We ran ωB97M-V//ωB97X-D3(BJ) on the gas-phase dissociation GeHMe2⁺ → GeHMe + CH3⁺ (remark: not checked against measurements) and found that its dissociation energy at 0 K is 5.12 eV.